Calculated properties

* IrCo, (001) film, about 9 Å thick ({311} on the underlying cubic axes): PBE net magnetization 0.79 μB per atom
* B2 CoTi (space group Pm-3m), (110) surface, 8.4 Å film: vdW-DF2 net magnetization 0.11 μB per atom
* K2MgNiF6 (space group P4/mmm): LDA net magnetization 0.20 μB per atom
* Na2RuO3 (space group C2/m): PBE net magnetization 0.33 μB per atom
* MnCoGe2 (space group P6/mmm): PBEsol net magnetization 0.43 μB per atom
* spinel ZnNi2O4: WC net magnetization 0.28 μB per atom
* Al6VGaO12 (space group R3): AM05 net magnetization 0.10 μB per atom
* Ru, (10-10) film, about 12 Å thick, with Co for the outermost Ru: PW91 net magnetization 0.31 μB per atom
* CoPt, (110) film, about 11 Å thick, with Si for the outermost Pt: PBEsol net magnetization 0.79 μB per atom
* (110) VNiP surface (space group F-43m), 7.6 Å film: PBE net magnetization 0.41 μB per atom
* TiNbO4 (space group I-4m2): PBE+U net magnetization 0.00 μB per atom
* Fe4B3 (space group C2/c): r2SCAN net magnetization 1.19 μB per atom
* VTaO4 (space group Pmn21): AM05+U net magnetization 0.33 μB per atom
* Sc4FeCo3Rh4 (space group P2/m): PBE net magnetization 0.45 μB per atom
* Fe6PtGe (space group P4/mmm): PBE net magnetization 1.85 μB per atom
* FeCo2, (001) film, about 8 Å thick ({0001} on the underlying hexagonal axes): optB88-vdW net magnetization 1.92 μB per atom
* FeSb (space group P63/mmc): PBE net magnetization 0.63 μB per atom
* LiErO2 (space group I41/amd), (001) surface, 7.8 Å film: HSE06 net magnetization 0.75 μB per atom
* Hf6NbVN8 (space group P2/m): PBE net magnetization 0.06 μB per atom
* CoNiSi2 (space group Pmm2): PBEsol net magnetization 0.06 μB per atom
* VOCl (space group Pmmn): r2SCAN+D3(BJ) net magnetization 0.67 μB per atom
* (010) FeCoB surface (space group Ima2), 5.0 Å film: PBEsol net magnetization 1.05 μB per atom
* FeCoPd (space group I4mm), (110) surface, 9.7 Å film: PBEsol net magnetization 1.63 μB per atom
* FeCoN (space group Pmn21): PBE net magnetization 0.41 μB per atom